First-principles data

harmonic transition-state theory on r2SCAN+rVV10//rev-vdW-DF2 gives the elementary step CH3C(CH)NH* → CH3C(CH)N* + H* at the Al/Ni-terminated (110) surface of NiAl (remark: the same calculation in rev-vdW-DF2 missed its lab check on barriers) a base-10 logarithm of the forward reaction rate constant in s⁻¹ at 200 °C of 0.5, a base-10 logarithm of the forward reaction rate constant in s⁻¹ at 300 °C of 2.6, a base-10 logarithm of the forward reaction rate constant in s⁻¹ at 400 °C of 4.1 and a log10(k_rev/s⁻¹) at 300 °C, per site at unit coverages of 2.1.
harmonic transition-state theory on optB88-vdW//rev-vdW-DF2 predicts that the reaction SiH(CH3)2* → Si(CH3)2* + H* on Cu(111) (remark: the same calculation in rev-vdW-DF2 missed its lab check on barriers) has a base-10 logarithm of the forward reaction rate constant in s⁻¹ at 200 °C of 10.2, a base-10 logarithm of the forward reaction rate constant in s⁻¹ at 300 °C of 10.8, a base-10 logarithm of the forward reaction rate constant in s⁻¹ at 400 °C of 11.3 and a log10(k_rev/s⁻¹) at 300 °C, per site at unit coverages of 11.5.
HSE06 ΔSCF on r2SCAN+rVV10 geometries gives a C atom (in C3H6O2; bonded to 2 H and 2 C) of reacted EtCOOH (inserted into a surface Si-Si bond) on silicon (100) surface (2×1) whose dimers each carry one hydrogen atom and one OH group, with all the groups on the same side of the row (0.85 nm⁻² coverage) (remark: other products may be lower) an E_B(C 1s) (adsorbate-free surface E_vac = 0, calibrated to one experimental line) of 289.51 eV.
CCSD(T)//ωB97X-D3(BJ) gives the gas-phase dissociative electron attachment e⁻ + SnH3(OH) → SnH3 + OH⁻ (remark: not checked against measurements) a minimum energy thermochemically required for the reaction at 0 K of 2.11 eV.
ωB97M-V/C-PCM//B3LYP-D4 with no outer waters and a literature proton hydration energy predicts that the aqueous equilibrium [In(H2O)6]³⁺ ⇌ [In(OH)(H2O)5]²⁺ + H⁺ (remark: the same calculation in ωB97M-V/SMD missed its lab check) has an acidity constant pK_a at 25 °C of -9.0.
r2SCAN+rVV10 gives the reaction Ga* + 3 F* + 2 Al(CH3)3(g) → Ga vacancy + GaF(CH3)2(g) + 2 AlF(CH3)2(g) at a top Ga atom (originally bonded to 5 F) on glassy GaF3 (A = 1.39 nm² per surface cell) (remark: this method missed its lab check on which materials etch; one site of one small amorphous model) a net reaction energy per atom removed of 0.39 eV.
RPBE//rev-vdW-DF2 predicts that the reaction HMe-amd* → Me-amd* + H* on Ni(111) (HMe-amd: N,N'-dimethylacetamidine, Me-amd: N,N'-dimethylacetamidinate) has an E_TS relative to the gas-phase reactant of 0.46 eV.
DFT-r2SCAN gives S diffusion in the Σ9 symmetric tilt grain boundary of fcc Ag with (221) boundary plane and [1-10] tilt axis (remark: this method missed its lab check) a ΔE_seg (reference: most stable solute site in bulk Ag, negative = segregation favored) of -0.39 eV.
PBE0-D3(BJ)//ωB97X-D3(BJ) gives the complex formed between Si(OCH3)3(CH2CH2CH3) and Si(O)(OSiH3)3 in the gas phase before they react to yield Si(OCH2)(OCH3)2(CH2CH2CH3) and Si(OH)(OSiH3)3 (doublet; second reactant: a molecular model of a non-bridging oxygen, which is an Si-O radical; surface modeled: silica) (remark: not checked against measurements) a relative enthalpy ΔH at 298 K (isolated reactants taken as zero) of -46.6 kJ/mol.
DFT-r2SCAN gives an iron substitutional on indium in bixbyite indium sesquioxide (S6-symmetric In site, charge +2, 3 unpaired electrons) a Fe displacement from the ideal lattice site of 0.00 angstrom.
ωB97M-V//ωB97X-D3(BJ) gives dissociative electron capture by gaseous MnH(CO)3 to give Mn(CO)3 + H⁻ (remark: not checked against measurements; a ground state's spin is unsure) a minimum energy thermochemically required for the reaction at 0 K of 1.83 eV.
DFT-r2SCAN gives a sulfur substitutional on oxygen in alpha-aluminium oxide in R-3c (spin-polarized, total moment 1 μB at charge state +3 and 0 μB at charge state +2, not the lowest-energy structure but a metastable one at charge state +2) (remark: it has rearranged away from the named sites; one charge is never the lowest (negative U); such energies were too low in their lab check) a vertical emission energy for radiative electron capture at charge state +3 of 3.41 eV and a vertical optical ionization energy, hole to the valence band, initial charge state +3 of 3.74 eV.
ωB97X-D3(BJ) gives gaseous VCp⁻ (sextet, anion of: (cyclopentadienyl)vanadium) (remark: a ground state's spin is unsure) a Hirshfeld atomic charge of V of -0.48 e, a Cp ligand charge (Hirshfeld) of -0.52 e, an unpaired spin population on vanadium from Hirshfeld analysis of 4.55 and a Hirshfeld spin population on the Cp ligand of 0.45.
LAK on r2SCAN geometries predicts that an O atom (bonded to 3 In; 3.25 Å from the defect) at an O vacancy (charge 0; the missing O was bonded to 2 In and 1 Ga; nearest metals Ga at 1.6 Å, In at 1.9 Å, In at 2.6 Å, In at 3.5 Å and In at 3.7 Å) in amorphous In-Ga-Zn-O (In:Ga:Zn = 3:1:1) (remark: such values missed their lab check; a learned potential made the glass; it may ionize in a larger cell) has an electric quadrupole coupling constant C_Q of the O-17 nucleus of 3.86 MHz.
DD-PBE0 on HSE06 geometries gives P on Al's site in wurtzite AlN in P63mc (charge -1, spin 1/2, about Cs symmetry, nucleus: Al with 4 N at 1.87 to 1.90 Å, 5.81 Å from the atom with the most spin, mean of 2 alike) (remark: this charge is never the stable one) a ²⁷Al quadrupolar coupling constant of 2.03 MHz and a ∫(ρ↑ − ρ↓) dV over the atom's Voronoi cell of 0.002 electrons.
r2SCAN-D4/SMD//B3LYP-D4 predicts that the aqueous cleavage of the Sn-O bond of Sn(OH)3-OZn(OH)(H2O)2 (a cluster model of an oxide of In, Ga, Zn or Sn, such as IGZO or ITO) by HF2⁻ (3 additional explicit water molecules, 1 M etchant, pathway in which the metal first binds the incoming group) (remark: this method missed its lab check; in ωB97M-V/SMD it lies below a neighboring minimum, so is no barrier from that side; includes the metal's uptake of water; the metal may hold too few waters; forms with a further bridge, which can be much lower, were left out) has a Gibbs free energy of the second transition state (H transfer) relative to the separated reactants at 25 °C of -99.8 kJ/mol.
DFT-r2SCAN gives a boron substitutional on oxygen in magnesium aluminum oxide spinel (remark: this charge state isn't settled) a boron Bader net charge at a total defect charge of -3 of -3.50 e.
harmonic transition-state theory on rev-vdW-DF2 predicts that the reaction HCOOH* → HCO* + OH* on Ru(0001) precovered with 1.9 (EtCp) per nm² (1.59 nm² cell) (remark: this method missed its lab check on clean surfaces' barriers; an adsorbed state may be short-lived) has a log10(k_rev/s⁻¹) at 300 °C, per site at unit coverages of 6.7.
HSE06 on r2SCAN geometries predicts that a Zn atom (bonded to 4 O; 3.60 Å from the defect) at interstitial H (charge +1; as a hydroxyl; nearest metals Ga at 2.5 Å, Zn at 2.5 Å, Zn at 2.5 Å, Zn at 2.6 Å and Ga at 3.0 Å) in amorphous InGaZnO4 (remark: such values missed their lab check; a learned potential made the glass) has a ⁶⁷Zn quadrupole coupling C_Q (eQV_zz/h) of 25.0 MHz.
rev-vdW-DF2 on r2SCAN+rVV10 geometries gives the reaction Si-C + H2 → Si-H + H-C of one molecule with one Si-C bond in Si36N22C28H54 model of a-SiCN:H at 39 at% H (for a representative 1.89 Å bond between the Si under attack (bound to 1 N, 3 C) and the leaving-group C (bound to 4 Si, at 89°, 104° and 132° to the bond)) (remark: the same calculation in r2SCAN+rVV10 missed its lab check on reaction energies; the glass is a bond-switching model) a reaction energy relative to the gas-phase molecule and the pristine glass (negative = exothermic) of 1.77 eV.
r2SCAN+rVV10 predicts that a short-circuited IrAl/BaTiO3/IrAl (001) heterostructure with Ir-terminated IrAl and with BaTiO3 in the tetragonal P4mm phase (16 cation planes thick, ending in TiO2 below and BaO above, CsCl-type IrAl strained to fit the film, abrupt single-domain model) (remark: not checked against measurements; the electrode is strained by up to 6.2%; carriers spilled into the film in r2SCAN+rVV10, so barriers and fields reflect a pinned band edge, not the interface; such voltages were far off in lab checks, mostly with the wrong sign) has a built-in potential V_bi (n-type Schottky barrier at the top electrode minus that at the bottom, at D = 0) of 0.12 V.
ωB97M-V/C-PCM//B3LYP-D4 gives the aqueous cleavage of the Si-F bond of Si(OSiH3)2(OH)-F (a cluster model of fluorinated SiO2) by OH⁻ (3 further explicit waters, etchant at 1 mol/L, associative path) (remark: this method missed its lab check; the change with temperature is unreliable) a log10 of the Eyring rate constant per bond (s⁻¹) at 80 °C and 1 M etchant of 4.9.
ωB97X-D3(BJ) predicts that gaseous ZrF(NH2) (name: amidofluorozirconium) (remark: a ground state's spin is unsure) has a Hirshfeld atomic charge of Zr of 0.49 e, a Hirshfeld atomic charge of F of -0.31 e, a Hirshfeld partial charge on the amido ligand of -0.19 e, an unpaired spin population on zirconium from Hirshfeld analysis of 1.94, an unpaired spin population on fluorine from Hirshfeld analysis of 0.02 and a Hirshfeld N_α − N_β for the amido ligand of 0.03.
rev-vdW-DF2 predicts that the reaction Rh(acac)* + O* → Rh* + CH3C(O)2CHC(CH3)O* on Rh(111) (acac: acetylacetonate) (remark: the saddle is only one stage's, and another may be higher; DFT didn't follow the whole path) has a length of the breaking Rh-O bond in the transition state of 2.05 angstrom, a C-O separation at the saddle point for the nascent bond of 1.89 angstrom, a magnitude of the imaginary vibrational wavenumber at the saddle point, slab kept rigid of 316 cm-1, a net adsorbate charge at the transition state from Bader analysis of -0.84 e and a zero-point energy correction to the forward activation energy of -0.02 eV.
ωB97M-V//ωB97X-D3(BJ) predicts that the gas-phase dissociative ionization e⁻ + BMe2(NEt2) → BMe(NEt2)⁺ + CH3 + 2 e⁻ (remark: not checked against measurements) has a minimum energy thermochemically required for the reaction at 0 K of 9.71 eV.
r2SCAN+rVV10 gives polar orthorhombic (Pca21) Hf0.5Zr0.5O2 with Ti on 12.5% of the cation sites ((001) film at 0% biaxial strain, one quasi-random Hf14Zr14Ti4O64 cell) a unit-cell volume per cation site of 32.94 Å^3, a mean polar displacement of the anions from their fluorite sites of 0.275 angstrom and a mean biaxial stress (tension positive) of -0.1 GPa.
DFT-HSE06 predicts that Ca/Si co-substituted wurtzite Al0.67Sc0.33N with cation-site fractions of 2.08% Ca and 2.08% Si (zero pressure, one Al30Sc16SiCaN48 SQS) (remark: this method missed its lab check) has a theoretical E_g (counting any defect levels) of 4.7 eV.
HSE06 on r2SCAN geometries gives a Zn atom (neighbours O at 1.93, 1.94, 2.05 and 2.38 Å; nearest metal In at 3.01 Å; 1.83 Å from the defect) at an O vacancy (charge +1; the missing O was bonded to 1 In and 3 Zn; nearest metals Zn at 1.8 Å, In at 2.0 Å, Zn at 2.5 Å, Zn at 2.8 Å and Zn at 3.7 Å) in amorphous In-Ga-Zn-O (In:Ga:Zn = 5:1:6) (remark: a learned potential made the glass; it may ionize in a larger cell; this form is never the stable one in HSE06) an atomic s spin population ρ_s in the PAW sphere of 0.022 electrons, a p-electron spin moment of the atom within its PAW sphere of 0.028 electrons and an atomic d spin population ρ_d within the PAW radius of 0.010 electrons.
r2SCAN+rVV10 gives AlCl3 adsorbate on a bare germanium (100) substrate, p(2×2) buckled-dimer surface (undissociated, 0.78 molecules/nm²) a d_min(Al_ads-Ge_surf) of 2.49 angstrom, a d_min(Cl_ads-Ge_surf) of 2.48 angstrom and a largest adsorption-induced change in Al-Cl bond length of 0.221 angstrom.
CCSD(T)//ωB97X-D3(BJ) gives the gas-phase dissociative electron attachment e⁻ + SiHFCl → SiHCl + F⁻ (remark: not checked against measurements) a minimum energy thermochemically required for the reaction at 0 K of 1.76 eV.
r2SCAN-D4//ωB97X-D3(BJ) predicts that the gas-phase dissociation BCl(OMe) → BCl + OCH3 (remark: not checked against measurements) has a bond dissociation energy at 0 K of 4.32 eV.
r2SCAN+rVV10 predicts that tetragonal (P42/nmc) HfO2 with uncompensated vacancies on 4.69% of the O sites (stress-free, Hf32O61 cell) (remark: not checked against measurements; the cell is held, and may deform if free) has a one third of the trace of the optical dielectric tensor of 5.27.